Computed values

wurtzite AlN in P63mc, Be on Al's site next to C on N's site, charge +1, spin 1/2, about Cs symmetry, nucleus: Al with 3 N at 1.85 to 1.91 Å and 1 C at 2.23 Å, 2.23 Å from the atom with the most spin, mean of 2 alike
functional: HSE
remark: this charge is never the stable one
quadrupole coupling eQVzz/h of ²⁷Al: 12.5 MHz
field-gradient asymmetry η: 0.59
net spin on the atom (in its Voronoi cell): 0.062 electrons
net s spin on the atom (in its PAW sphere): 0.007 electrons
net p spin on the atom (in its PAW sphere): 0.021 electrons
net d spin on the atom (in its PAW sphere): 0.008 electrons

amorphous InGaZnO4 slab bearing 6.9 OH per square nanometer of surface, band of the Si-O stretch of O bonded to Ga and Si (mixed with the Ga-O stretch of O bonded to Ga and Si; one mode per cell) at the reacting site before the step O-SiH3* + H2O → O-SiH2(OH)* + H2 (earlier: SiH3(NiPr2) binds at O-H and loses NiPr2 as HNiPr2), 1.2 nm² cell
functional: GGA-PBEsol
remark: such values missed their lab check in r2SCAN+rVV10; one small patch, and a learned potential made the glass
harmonic wavenumber: 978 cm-1

ZnSnO3 (amorphous), reaction Sn-O + HF → Sn-F + H-O of one molecule with one Sn-O bond, at one 2.03 Å bond picked for a low product, with the attacked Sn bonded to 5 O, and the leaving O to 3 Sn at angles of 114° and 144° to the bond
functional: PBE0-D3(BJ) on r2SCAN+rVV10 geometries
remark: a learned potential made the glass; the molecule splits at another bond first; the attacked bond doesn't fully break
calculated gap of the cell at Γ (in the product): 3.30 eV

non-crystalline In–Ga–Zn oxide with [In]:[Ga]:[Zn] = 1:3:6, Ga atom (bonded to 4 O; 3.24 Å from the defect) at an O vacancy holding one H (charge -1; as H on metal; the missing O was bonded to 1 Ga and 3 Zn; nearest metals Zn at 1.7 Å, Ga at 1.8 Å, Zn at 2.1 Å, Zn at 2.1 Å and Ga at 3.4 Å)
functional: HSE06 on r2SCAN geometries
remark: such values missed their lab check; a learned potential made the glass; it may ionize in a larger cell; metals trap two of the electrons, and in HSE06 such forms are almost never as stable as charge +1
quadrupole coupling C_Q of ⁷¹Ga: 15.9 MHz

Ir in Fm-3m, randomly placed Ti atoms on Ir sites, 2.9 per 100 lattice sites
functional: GGA-PBEsol
shortest distance from Ti to the nearest Ti: 2.84 Å
shortest distance from Ti to the nearest Ir: 2.62 Å
shortest distance from Ir to the nearest Ir: 2.66 Å

the reaction SiCl4* → SiCl3* + Cl* on Si-terminated Mo3Si(110) precovered with 8.9 O per nm², 1.35 nm² cell
functional: optB88-vdW//rev-vdW-DF2
remark: the same calculation in rev-vdW-DF2 missed its lab check on clean surfaces' barriers; the layer has a lower arrangement that the search missed; the layer rearranges into a higher form than its reference, and a lower one may exist; the clean surface's value is doubtful
energy of the transition state less that on the clean surface, both relative to the gas: 0.90 eV

non-crystalline In–Ga–Zn oxide with [In]:[Ga]:[Zn] = 2:1:3, O atom (bonded to 1 In and 3 Zn; 3.21 Å from the defect) at an O vacancy holding one H (charge -1; as H on metal; the missing O was bonded to 1 In and 3 Zn; nearest metals In at 1.6 Å, Zn at 2.0 Å, Zn at 2.0 Å, Zn at 2.2 Å and Zn at 3.1 Å)
functional: LAK on r2SCAN geometries
remark: such values missed their lab check; a learned potential made the glass; it may ionize in a larger cell; metals trap two of the electrons, and in HSE06 such forms are almost never as stable as charge +1
quadrupole coupling C_Q of ¹⁷O: 2.38 MHz

non-crystalline In–Ga–Zn oxide with [In]:[Ga]:[Zn] = 3:2:1, Zn atom (bonded to 5 O; 3.89 Å from the defect) at interstitial H (charge -1; as H on metal; nearest metals In at 1.9 Å, In at 2.2 Å, In at 2.7 Å, In at 2.8 Å and Ga at 2.9 Å)
functional: LAK on r2SCAN geometries
remark: such values missed their lab check; a learned potential made the glass; usually not the lowest form at this charge
quadrupole coupling C_Q of ⁶⁷Zn: -22.9 MHz

Al(CH3CH(CH2)CH3)3* → Al(CH3CH(CH2)CH3)2* + CH3CH(CH2)CH3* step on Al3Sc(111) with mixed Al/Sc termination and a preadsorbed Br layer of 6.9 atoms nm⁻², 2.03 nm² cell
functional: optB88-vdW//rev-vdW-DF2
remark: the same calculation in rev-vdW-DF2 missed its lab check on clean surfaces' barriers
activation barrier from the adsorbed reactant: 1.11 eV
energy of the transition state relative to the gas-phase reactant: 0.04 eV

V_O near the orthorhombic HfO2(100)/amorphous Al2O3 interface, 1.3 Å into the amorphous Al2O3 from interface 1, at a site bonded to 3 Al
functional: HSE
remark: one site in one model
net spin moment (charge state +2): 0.00 μB
shortest distance across the vacancy, Al-Al (charge state +2): 4.82 Å

an O vacancy with added 2 H near the interface of Al2O3 on GaN(0001), 0.8 Å into the amorphous Al2O3 from interface 1, the Ga face, (0001), of GaN against Al2O3
functional: HISS
remark: one site in one model; a metastable level in HSE06; the same calculation in HSE06 missed its lab check
transition level above valence band of GaN (+1/0): 1.04 eV

Si0.5Ge0.5(100) with every Si–Ge dimer saturated by OH (on Si) and H (on Ge), adjacent dimers in a row oppositely oriented, Cl atom (in Cl3Si; bonded to Si; one of 3 alike) of reacted SiHCl3 (split into Cl3HOSi (with OH from the slab, with no bond to the surface) and H (on Si)), coverage 0.82 per nm²
functional: r2SCAN ΔSCF on r2SCAN+rVV10 geometries
remark: its lab check passed, but had no case like this; one random arrangement of the alloy; other products may be lower
core-level Cl 2p3/2 binding energy (from the vacuum level of the adsorbate-free surface, calibrated to one measured line): 204.92 eV

unsaturated As bond with As, Ga and In back-bonds, one each, near the interface of Al2O3 on As-terminated In0.5Ga0.5As(001), 1.3 Å into the In0.5Ga0.5As from interface 1, the upper As-terminated (001) face of In0.5Ga0.5As against Al2O3, total charge 0, reaction: among the atoms of As• + HCl, a step that breaks Al-O and Cl-H and forms As-H, Al-Cl, O-Al, O-Al, Al-O and Al-Cl
functional: r²SCAN
remark: one path at one site in one model; a more direct path may be much lower; may include a change elsewhere in the stack; not checked against measurements
reverse barrier: 2.12 eV

rock salt MgO, defect pair of a substitutional N impurity at the O site and a substitutional Ti impurity at the Mg site, charge +2, spin 1/2, about C2v symmetry
functional: HSE
net spin on all the Mg atoms: 0.04 electrons
net spin on all the N atoms: 0.76 electrons
net spin on all the O atoms: 0.22 electrons
net spin on all the Ti atoms: -0.02 electrons

4H-SiC, defect pair of a native C interstitial and interstitial O, net spin 0 μB at charge +2 and 1 μB at charge +1
functional: HISS + one-dimensional multiphonon theory with HSE06 coupling
remark: such values missed their lab check badly, and real capture can be far faster
direct multiphonon capture cross-section at 300 K (hole capture at charge +1): 1.5e-20 cm²

GaN(10-10) slab with 3.0 HBr per nm² adsorbed on its originally bare surface, removal of one surface atom as GaBr3(g), 0.99 nm² cell
functional: HSE06//r2SCAN+rVV10
remark: not checked against measurements; an upper bound
removal energy (at the easiest site found, with any ligands taken from the surface): 7.55 eV